In4AlP4As [I-4m2], at 1 GPa by GFN1-xTB (tight binding) -> V/N 25.2 Å³/atom